DFT results

H2O* + O* → 2 OH* step on the (10-15) surface of Ru, precovered with 8.9 O per nm², slab area 1.35 × 10⁻¹⁴ cm² per cell | RPBE//rev-vdW-DF2 (remark: the layer rearranges into a higher form than its reference, and a lower one may exist; the search may have missed a lower arrangement of the layer) | activation barrier with respect to the separately adsorbed reactants 0.47 eV | reverse barrier height, E_b,rev, from products at infinite separation on the surface 0.68 eV | change in transition-state energy from the clean surface, with both energies relative to the gas 1.19 eV
the reaction Rh(acac)3* + O* → Rh(acac)2* + CH3C(O)2CHC(CH3)O* on Rh(100), acac: acetylacetonate | optB88-vdW//rev-vdW-DF2 (remark: the same calculation in rev-vdW-DF2 missed its lab check; the path may rise further; only an estimate, as no saddle converged) | activation barrier with respect to the separately adsorbed reactants 0.81 eV
reaction Ir(EtCp)(cod)* + O* → Ir(cod)* + cyclo[C(CH2CH3)(O)CHCHCHCH]* on Ir(100), cod: 1,5-cyclooctadiene | RPBE//rev-vdW-DF2 (remark: the path may rise further; only an estimate, as no saddle converged) | activation barrier with respect to the separately adsorbed reactants 0.63 eV
reaction of adsorbed H2O with adsorbed bromine to form adsorbed HBr and adsorbed OH on Mo/Si-terminated tetragonal MoSi2(110) | RPBE//rev-vdW-DF2 | activation barrier with respect to the separately adsorbed reactants 1.01 eV
step HCOOH* + F* → HCOO* + HF* on Mo(321) with a preadsorbed F coverage of 10.8 nm⁻², slab area 1.11 × 10⁻¹⁴ cm² per cell | r2SCAN+rVV10//rev-vdW-DF2 (remark: the same calculation in rev-vdW-DF2 missed its lab check on clean surfaces' barriers) | activation barrier with respect to the separately adsorbed reactants 0.72 eV | reverse barrier height, E_b,rev, from products at infinite separation on the surface 0.50 eV
step in which adsorbed Hf(NH)Br and adsorbed H react to give adsorbed Hf(NH) and adsorbed HBr on Hf/N-terminated HfN(100) | rev-vdW-DF2 (remark: this method missed its lab check; freeing the products takes more than this barrier; probably too high; only an estimate, as no saddle converged; a reactant or product has no intact minimum) | activation barrier with respect to the separately adsorbed reactants 3.52 eV